Simulation summary

Q: What does rev-vdW-DF2 give for the dissociation of adsorbed O₃ into adsorbed O₂ and O on CH₂CHCH₂-precovered Ir(211) (1.8 CH₂CHCH₂ per nm²) (slab cell with a surface area of 1.09 nm²) (remark: this method missed its lab check on clean surfaces' barriers; a stray imaginary mode, so a lower structure may lie near; an adsorbed state may be short-lived; it may split as it lands; no saddle, as the path falls straight to the products)?
A: The energy of the proposed path's top above the adsorbed reactant is 0.00 eV.

Q: What does rev-vdW-DF2 give for the reaction TiBr4* → TiBr3* + Br* on Al-terminated γ-TiAl(110) precovered with 3.7 CH3CH(CH2)CH3 per nm² (slab cell with a surface area of 1.37 nm²) (remark: this method missed its lab check on clean surfaces' barriers; the surface itself rearranges; the program warned about an electronic state; an adsorbed state may be short-lived; the layer rearranges into a higher form than its reference, and a lower one may exist; may include a further rebuilding of the surface; getting through the layer probably has a higher barrier; no saddle, as the path falls straight to the products)?
A: The energy of the proposed path's top above the adsorbed reactant is 0.02 eV.

Q: What does r²SCAN+rVV10//rev-vdW-DF2 give for Co(CO)₄* dissociation to Co(CO)₃* and CO* on the Si-terminated CoSi₂(111) surface at a precoverage of 5.4 Co nm⁻² (slab cell with a surface area of 1.12 nm²) (remark: the same calculation in rev-vdW-DF2 missed its lab check on clean surfaces' barriers; may include the slab's own magnetism; an adsorbed state may be short-lived; it may split as it lands; the program warned about an electronic state; no saddle, as the path falls straight to the products; the top lies below the separated reactants or products)?
A: The energy of the proposed path's top above the adsorbed reactant is -0.06 eV.